DFT results

* Y<sub>4</sub>Ni<sub>3</sub>HfO<sub>14</sub> (space group R-3m): r2SCAN+U calculated energy band gap 0.87 eV
* GaAsHI (space group P3m1): HSE06+D3 calculated energy band gap 1.21 eV